rhombohedral GeTe (11-20)/cubic GaSb (110) junction by r²SCAN+rVV10 → work of interfacial separation 0.860 J/m2, d_min (film–substrate) 2.72 angstrom, interfacial dipole shift 0.139 eV
fcc Pt (100)/fcc Th (100) junction, fit 2 by r²SCAN+rVV10 → work of interfacial separation 5.21 J/m2, d_min (film–substrate) 2.65 angstrom, junction contact potential 2.25 eV
cubic LaSe (100)/orthorhombic AlTaO4 (001) junction by r²SCAN+rVV10 (remark: this method failed a lab check: work of separation) → work of interfacial separation 1.22 J/m2
tetragonal BaO2 (001)/rock-salt LiF (100) junction by r²SCAN+rVV10 → work of interfacial separation 0.347 J/m2, d_min (film–substrate) 2.42 angstrom, interfacial dipole shift 0.0406 eV
β-TeO3 (01-12)/orthorhombic FeP2 (010) junction by r²SCAN+rVV10 → work of interfacial separation 4.49 J/m2, d_min (film–substrate) 1.50 angstrom, interfacial dipole shift 3.25 eV
I4mm Pb2ZrTiO6(100) [perovskite (110)] on Pnma LaYO3(100) by r²SCAN+rVV10 → work of interfacial separation 2.58 J/m2, d_min (film–substrate) 1.96 angstrom, interfacial dipole shift 0.863 eV
hexagonal BaAgSb (0001)/hexagonal K3P (0001) junction by r²SCAN+rVV10 → work of interfacial separation 0.857 J/m2, d_min (film–substrate) 3.11 angstrom, interfacial dipole shift -0.457 eV
R3c LiTaO3(11-20) on F-43m AlSb(110) by r²SCAN+rVV10 → work of interfacial separation 1.19 J/m2, d_min (film–substrate) 1.80 angstrom, interfacial dipole shift -1.34 eV
cubic PbSe (100)/rhombohedral KLaS2 (0001) junction, fit 3 by r²SCAN+rVV10 → work of interfacial separation 0.222 J/m2, d_min (film–substrate) 3.14 angstrom, interfacial dipole shift 0.932 eV
Fm-3m LaBi(100) on Fm-3m LuN(100) by r²SCAN+rVV10 (remark: this method failed a lab check: work of separation) → work of interfacial separation 0.964 J/m2
rock-salt TbTe (100)/rock-salt MgO (100) junction by r²SCAN+rVV10 (remark: this method failed a lab check: work of separation) → work of interfacial separation 0.429 J/m2
P63/mmc MoS2(0001) on I4/mmm Ba4Sb2O(001) by r²SCAN+rVV10 → work of interfacial separation 0.474 J/m2, d_min (film–substrate) 3.24 angstrom, interfacial dipole shift 0.859 eV
I-42m Zr3GeO8(101) on Pmc21 ScAlN2(100) [wurtzite (11-20)], fit 2 by r²SCAN+rVV10 → work of interfacial separation 2.05 J/m2, d_min (film–substrate) 1.78 angstrom, interfacial dipole shift -0.268 eV
hexagonal TiB2 (10-12)/monoclinic Zn3Mo2O9 (101) junction by r²SCAN+rVV10 (remark: this method failed a lab check: work of separation) → work of interfacial separation 2.98 J/m2
tetragonal InBi (001)/cubic TiN (100) junction by r²SCAN+rVV10 → work of interfacial separation 0.638 J/m2, d_min (film–substrate) 3.09 angstrom, junction contact potential 1.48 eV
WC-type MoP (0001)/cubic SrMnO3 (111) junction by r²SCAN+rVV10 (remark: this method failed a lab check: work of separation) → work of interfacial separation 3.51 J/m2
Pbcm CaNb2O4(010) on I-42d CuAlS2(101) by r²SCAN+rVV10 → work of interfacial separation 0.754 J/m2, d_min (film–substrate) 2.85 angstrom, interfacial dipole shift -1.85 eV
tetragonal Ba2HfS4 (001)/cubic Ge (111) junction by r²SCAN+rVV10 → work of interfacial separation 0.744 J/m2, d_min (film–substrate) 2.34 angstrom, interfacial dipole shift -2.13 eV
cubic ZnSe (110)/cubic K2PtCl6 (110) junction by r²SCAN+rVV10 → work of interfacial separation 0.123 J/m2, d_min (film–substrate) 2.91 angstrom, interfacial dipole shift 0.303 eV
tetragonal Ga2AsP (100) [zincblende (110)]/CaFe2O4-type SrIn2O4 (001) junction by r²SCAN+rVV10 → work of interfacial separation 0.961 J/m2, d_min (film–substrate) 1.68 angstrom, interfacial dipole shift 1.65 eV
Fm-3m Cu(111) on P63/mmc Ru(10-10) by r²SCAN+rVV10 → work of interfacial separation 3.97 J/m2, d_min (film–substrate) 2.40 angstrom, junction contact potential -0.0610 eV
β-Mo2N (001)/cubic SrTiO3 (100) junction by r²SCAN+rVV10 (remark: this method failed a lab check: work of separation) → work of interfacial separation 2.25 J/m2
Cmc21 Ca3Ti2O7(110) on P21/c TaON(100) by r²SCAN+rVV10 → work of interfacial separation 1.61 J/m2, d_min (film–substrate) 1.96 angstrom, interfacial dipole shift -1.87 eV
trigonal HfTe2 (0001)/hexagonal LaZn5 (0001) junction by r²SCAN+rVV10 → work of interfacial separation 0.750 J/m2, d_min (film–substrate) 2.80 angstrom, junction contact potential 1.20 eV